Within HSE06 at r²SCAN's lattice, Ga on As's site next to Si on As's site in zinc-blende GaAs in F-43m (charge -1, Cs symmetry) (remark: the structure may be metastable in r2SCAN) is found to have an average Si–Ga bond length (4 bonds of the defect Si, 64-site supercell, single k-point) of 2.404 angstrom.